[LDA] ZrSiC2 (P63mc): conduction-band effective mass = 0.47 m₀